With r²SCAN, we obtain for Lu2UO6 in Immm a calculated band gap of 1.49 eV. Calculations on GaBAs2 in I-42d with HSE yield a calculated band gap of 1.50 eV. With r²SCAN, we obtain for TiNbSe$_4$ in P2/m, #10 a calculated band gap of 0.00 eV. Calculations on KLi$_2$NbS$_4$ in I$\bar{4}$2m, #121 with GW (G0W0@r2SCAN) yield a calculated band gap of 3.77 eV. Calculations on Cs$_2$SrI$_4$ in I4/mmm, #139 with r2SCAN+rVV10 yield a calculated band gap of 3.32 eV. Calculations on ScVN$_2$ in P6$_3$/mmc, #194 with HSE yield a calculated band gap of 0.56 eV. Calculations on Na4BaAs2Se in I4/mcm with HSE yield a calculated band gap of 0.00 eV. With DD-RSH-CAM with spin-orbit coupling, we obtain for CdZn(SeCN)$_4$ in I$\bar{4}$, #82 a calculated band gap of 5.58 eV. Calculations on YHSe in P$\bar{6}$m2, #187 with HSE yield a calculated band gap of 2.28 eV. With GW (G0W0@r2SCAN), we obtain for Sr$_2$ScSbO$_6$ in Fm$\bar{3}$m, #225 (start: r²SCAN) a calculated band gap of 6.59 eV. With r²SCAN, we obtain for Y$_2$Cu$_2$In in P4/mbm, #127 a calculated band gap of 0.00 eV. With HSE, we obtain for CaGeTe$_2$ in R$\bar{3}$m, #166 a calculated band gap of 2.08 eV.